C8H6S2 (P21/c); r2SCAN+D3(BJ); calculated band gap 2.70 eV
ScGaSi2 (P-3m1); DFT (r2SCAN); formation energy per atom -0.31 eV/atom
Zr2Nb2CN (#156); RPA@r2SCAN; formation energy per atom -0.83 eV/atom
Zr2Pt2GaBi (#122), +2% (110) biaxial strain; DFT (r2SCAN); CBM effective mass 0.82 m_0
Ti5W4Ir (#123); DFT (r2SCAN); single-crystal elastic constant C33 280.5 GPa; single-crystal elastic constant C44 63.92 GPa; Poisson's ratio (Voigt–Reuss–Hill average) 0.374; v_L (polycrystal) 4.814 km/s; aggregate shear-wave velocity V_S 2.161 km/s; elastic-constant Debye temperature T_D 290.4 K
In5AlGa2PAs7 (#6), under biaxial strain of -4.5% in the (100) plane, other dimensions fixed; GW (G0W0@HSE06); calculated band gap 1.21 eV
TaTi2 (P63/mmc); DFT (PBEsol); calculated band gap 0.00 eV
NaCaScF6 (#143); DFT (PBEsol); calculated lowest direct band-gap energy E_dir 6.459 eV